Task: estimate the r2SCAN result for K6H4IBr (C2/m).
Answer: static dielectric constant 7.2

Q: What does HSE06 give for YAu2Tl (No. 225) (remark: without LO-TO splitting)?
A: The highest optical phonon frequency at Γ is 130 cm⁻¹.

Task: estimate the PBEsol result for ZrCo2Sb2 (I4/mmm).
Answer: C13 122.7 GPa, C33 197.2 GPa, C44 20.47 GPa, maximum atom-resolved spin moment 0.532 Bohr magnetons, Hill-averaged Poisson ratio 0.402 and polycrystalline longitudinal sound velocity 4.496 km/s

Task: estimate the r2SCAN+D3(BJ)-ATM+SOC result for BaPdO3 (No. 186) (uniaxial strain ∥ [11-20]: +2.4%).
Answer: average volume per atom 15.1 A^3/atom

Task: estimate the PET-OMat-S+D3(BJ) (machine-learned potential) result for Al3P2As (No. 115) (at 1 GPa).
Answer: average volume per atom 20.8 A^3/atom

Task: estimate the WC result for Ru3PdAl4 (No. 229).
Answer: near-Fermi-level density of states (DOS, window half-width ≈ 0.4 eV) 0.622 states/eV per atom

Q: What does HSE06 give for Ca2LaTaO6 (R-3)?
A: The D_calc is 5.709 g/cm³, the average distance from each atom to its closest neighbor is 2.103 angstrom, the lattice parameter a is 5.915 angstrom, the c lattice constant is 14.29 angstrom and the average Ca-site bond length (3 nearest neighbors) is 2.318 angstrom.

Task: estimate the r2SCAN result for La2FeNiO6 (R-3) (remark: doubtful).
Answer: minimum optical phonon frequency ω_min at the Γ point (imaginary modes negative) 37.76 cm⁻¹